Computed values

Within r2SCAN shifted to the HSE06 gap, BiMg2O2(PO4) in Pnma is found to have a real part of the refractive index for E ∥ a at 589 nm of 1.83, a n_b(589 nm) of 1.90 and a refractive index n in the crystallographic c direction at λ = 589 nm of 1.87. Pt2NiMg in P4/mmm was studied in DFT (r2SCAN), where its maximum ρλ over the transport axes equals 22.7 ×10⁻¹⁶ Ω m². Cu2CeNa2S4 in C2/m was studied in DFT (r2SCAN), where its energy separation ΔE to the next valence band equals 0.33 eV. InRhDy4 in F-43m was studied in DFT (r2SCAN), where its CIELAB lightness L* equals 76, its redness (a*) equals -2, its b* (CIELAB color) equals -6 and its C* (CIELAB color) equals 7. Within DFT (r2SCAN), IrRhSrSi2 in I-4m2 is found to have a density of states at the Fermi energy including spin-orbit interaction of 0.24 per eV per atom. Within DFT (r2SCAN), In3Zn8Ca3 in Immm is found to have a NN Zn–Zn separation of 2.53 Å, a Zn–In nearest-neighbor distance of 2.68 Å and a Ca–Zn nearest-neighbor distance of 3.08 Å. Rb2KCdCl5 in Immm was studied in r2SCAN+rVV10, where its conduction-band effective mass along a equals 0.42 mₑ, its electron effective mass along b equals 0.51 mₑ and its electron effective mass m_e* along the c direction equals 0.60 mₑ. Within DFT (r2SCAN), VCo4Ga5 in P4/mmm is found to have an average Bader volume per V atom of 12.4 Å³, an average Bader volume per Co atom of 11.9 Å³ and an average Bader volume per Ga atom of 12.5 Å³.